DFT results

compound & symmetry & case & theory & remark & result \\
\hline
cesium nitrate & R3m, no. 160 & - & PBEsol & doubtful & c lattice constant 10.46 Å \\
zinc tungstate & I41/a, no. 88 & - & r²SCAN & doubtful: two programs disagree under PBEsol & c lattice constant 11.56 Å \\
Sn4S5 & I4/m, no. 87 & under biaxial strain of -1.2% in the (110) plane & r²SCAN & - & c lattice constant 5.520 Å; theoretical density 4.851 g/cm^3; mean distance to the closest neighbouring atom 2.688 Å; shortest Sn–neighbor distance in the first coordination shell 2.675 Å; largest Sn–ligand distance in the first coordination shell 2.882 Å; strain perpendicular to the (110) plane 0.990 % \\
TiVMo2O6 & R3, no. 146 & under biaxial strain of +2.4% in the (0001) plane & r²SCAN & doubtful: the cells may be in different spin or electronic states, so their differences needn't come from the stated change & c lattice constant 14.14 Å; theoretical density 5.946 g/cm^3; mean distance to the closest neighbouring atom 2.022 Å; shortest O–neighbor distance in the first coordination shell 1.995 Å; largest O–ligand distance in the first coordination shell 2.109 Å; strain perpendicular to the (0001) plane -4.051 % \\